CaMgGe₃ in Pmn2₁; DFT-PBEsol; mean density of states in a window of roughly ±0.2 eV centred on E_F 0.164 states/eV per atom